Compound, System, Theory, Remark, "Orientationally averaged static dielectric constant, clamped cell", "out-of-plane static dielectric constant (constant strain, long axis ~55° and twofold axis ~55° from the film normal, normal inside the obtuse angle)", "ε_min^S (static, smallest principal value)", Second-largest principal static permittivity at constant strain, "Maximum principal static dielectric constant, strain-clamped"
"Ga-doped m-ZrO2 (P21/c), 6.25 cat% Ga, with 1.56% compensating O vacancies", "on a (111) polar-phase template at +2% epitaxial strain, in its own energetically favored orientation, one Zr30Ga2O63 quasirandom configuration", PBEsol, not checked against measurements; functionals disagree widely, 23.3, 23.7, 20.6, 22.9, 26.3